Formula, System, Theory, Remark, Result
Zn2SnO4 (P4122) with a 3.12% Al fraction on the Zn sublattice (7.7×10²⁰ cm⁻³), "ordered array of neutral impurities, 6 nearest-neighbor O, pure host's r2SCAN lattice, spin-orbit coupling neglected", LAK on r2SCAN geometries, not checked against measurements, host-core-aligned shift of the valence band maximum (VBM) with doping -0.016 eV; unfolded spectral weight of the valence band maximum 90 %; aluminum character of the valence band edge 0.0 %; ΔEC on doping (host-core aligned) -0.047 eV; Bloch character retained by the conduction band edge 100 %; CBM weight on Al 0.5 %
"Zn2SnO4 (P4122):Mo_Zn 6.25%, 1.5×10²¹ cm⁻³", "ordered array of neutral impurities, 6 nearest-neighbor O, pure host's r2SCAN lattice, spin-orbit coupling neglected", r2SCAN, not checked against measurements, host-core-aligned shift of the valence band maximum (VBM) with doping -0.093 eV; unfolded spectral weight of the valence band maximum 84 %; molybdenum character of the valence band edge 0.4 %; minority-spin VBM minus majority-spin VBM 0.022 eV; ΔEC on doping (host-core aligned) -0.002 eV; Bloch character retained by the conduction band edge 92 %